According to r2SCAN+rVV10, a short-circuited Re(0001)/Hf$_{0.5}$Zr$_{0.5}$O$_{2}$(001)/Re(0001) capacitor with a polar Pca2_1 film (8 cation planes thick, ordered alloy, hcp Re strained to fit the film, abrupt single-domain model, polarization counted from cubic fluorite, at the interface that the polarization points toward) (remark: not checked against measurements; the electrode is strained by up to 5.5%) has a N$_{contacts}$/A for O(film)–Re(electrode) of 7.6 per nm², a length of the shortest contact between oxygen in the film and rhenium in the electrode of 2.16 angstrom, a mean contact distance between the film's oxygen and the electrode's rhenium atoms of 2.16 angstrom, a N$_{contacts}$/A for Hf(film)–Re(electrode) of 15.1 per nm², a length of the shortest contact between hafnium in the film and rhenium in the electrode of 2.88 angstrom and a mean contact distance between the film's hafnium and the electrode's rhenium atoms of 3.23 angstrom.